{"formula": "ZnMg3F8", "sg": "Immm", "xc": "GGA-PBEsol", "mean distance from Zn to its 6 nearest neighbours [Å]": 2.036}